We ran PET-OMAD-S (machine-learned potential) on Ga4SbAs3 (P-43m) and found that its empirically predicted hardness HV is 5.392 GPa, its isotropic aggregate VP is 4.472 km/s, its vt (polycrystal) is 2.576 km/s and its Debye temperature from elastic constants is 294.7 K.
We ran PBEsol on C4 Si3 Sn1 (P-43m) and found that its empirically predicted hardness HV is 22.30 GPa, its isotropic aggregate VP is 9.344 km/s, its vt (polycrystal) is 5.726 km/s and its Debye temperature from elastic constants is 832.1 K.
We ran PET-OMAD-S (machine-learned potential) on B1 Sb1 (F-43m) and found that its empirically predicted hardness HV is 10.72 GPa, its isotropic aggregate VP is 5.600 km/s, its vt (polycrystal) is 3.390 km/s and its Debye temperature from elastic constants is 427.1 K.
When Al3 N1 P2 (Cmc2_1) is calculated with PBEsol, the empirically predicted hardness HV is 8.548 GPa, the isotropic aggregate VP is 8.450 km/s, the vt (polycrystal) is 4.613 km/s and the Debye temperature from elastic constants is 603.8 K.
When zinc-blende InSb is calculated with PBEsol, the empirically predicted hardness HV is 3.130 GPa, the isotropic aggregate VP is 3.521 km/s, the vt (polycrystal) is 1.913 km/s and the Debye temperature from elastic constants is 194.8 K. In experiments on it, the Vickers hardness is 220 kgf/mm², or 2.16 GPa (sphalerite, square pyramid, H50), the longitudinal speed of sound is 3.7 km/s, the transverse speed of sound is 1.91 km/s (293 K) and the Debye temperature is 200 K (zincblende, 0 K).
When zinc-blende GaSb (F-43m) is calculated with PBEsol, the empirically predicted hardness HV is 4.649 GPa, the isotropic aggregate VP is 4.080 km/s, the vt (polycrystal) is 2.351 km/s and the Debye temperature from elastic constants is 254.3 K. When GaSb (F-43m) is measured, the Knoop hardness is 450 kgf/mm² (300 K), the longitudinal speed of sound is 4.3 km/s, the transverse speed of sound is 2.52 km/s and the Debye temperature is 266 K (zincblende, 300 K).
When Ga4Sb3As (P-43m) is calculated with PBEsol, the empirically predicted hardness HV is 4.949 GPa, the isotropic aggregate VP is 4.230 km/s, the vt (polycrystal) is 2.437 km/s and the Debye temperature from elastic constants is 268.4 K.
We ran PBEsol on Ge1 Sn1 (F-43m) and found that its empirically predicted hardness HV is 4.680 GPa, its isotropic aggregate VP is 4.116 km/s, its vt (polycrystal) is 2.358 km/s and its Debye temperature from elastic constants is 255.3 K.
We ran PET-OMAD-S (machine-learned potential) on diamond cubic Si (Fd-3m) and found that its empirically predicted hardness HV is 7.661 GPa, its isotropic aggregate VP is 8.176 km/s, its vt (polycrystal) is 4.671 km/s and its Debye temperature from elastic constants is 568.8 K. As measured, it has a microindentation hardness of 1150 kgf/mm², a longitudinal speed of sound of 8.43 km/s (approximate), a transverse speed of sound of 5.84 km/s (approximate, anisotropic) and a Debye temperature of 640 K (bulk value).
We ran PBEsol on Ga4P3N (P-43m) and found that its empirically predicted hardness HV is 8.737 GPa, its isotropic aggregate VP is 6.229 km/s, its vt (polycrystal) is 3.567 km/s and its Debye temperature from elastic constants is 453.5 K.
We ran PET-OMAD-S (machine-learned potential) on zinc-blende BP (F-43m) and found that its empirically predicted hardness HV is 20.18 GPa, its isotropic aggregate VP is 10.60 km/s, its vt (polycrystal) is 6.666 km/s and its Debye temperature from elastic constants is 967.0 K. Experimentally, BP (F-43m) has a Knoop hardness of 3200 kgf/mm² (cubic, 298 K) and a Debye temperature of 985 K.
When In3AlSb4 (P-43m) is calculated with PBEsol, the empirically predicted hardness HV is 3.376 GPa, the isotropic aggregate VP is 3.736 km/s, the vt (polycrystal) is 2.041 km/s and the Debye temperature from elastic constants is 210.8 K.
We ran PET-OMAD-S (machine-learned potential) on zinc-blende GaAs and found that its empirically predicted hardness HV is 5.676 GPa, its isotropic aggregate VP is 4.639 km/s, its vt (polycrystal) is 2.666 km/s and its Debye temperature from elastic constants is 311.3 K. When GaAs (F-43m) is measured, the microindentation hardness is 721 kgf/mm², or 7.07 GPa, the longitudinal speed of sound is 5.24 km/s, the transverse speed of sound is 3.35 km/s (300 K) and the Debye temperature is 344 K (cubic).